Simulation summary

At the HISS level, extra H atom at an interstitial site near the amorphous Al₂O₃/amorphous InGaZn₄O₇ interface (2.2 Å into the amorphous InGaZn4O7 from interface 1, bonded to 1 O at charge +1, bonded to 2 Ga at charge -1) (remark: one site in one model; a metastable level in HSE06; the same calculation in HSE06 missed its lab check) shows an E(0/-1) − E_V, with E_V of amorphous InGaZn₄O₇ of 2.06 eV.
At the TASK level, extra H atom at an interstitial site near the amorphous HfO₂/amorphous InGaZn₄O₇ interface (1.8 Å into the amorphous HfO2 from interface 1, bonded to 1 O at charge +1, bonded to 1 Ga + 1 Zn at charge -1) (remark: one site in one model; one charge is only metastable; its depth differs with its charge; the same calculation in HSE06 missed its lab check) shows an E(+1/-1) − E_V, with E_V of amorphous InGaZn₄O₇ of 2.43 eV.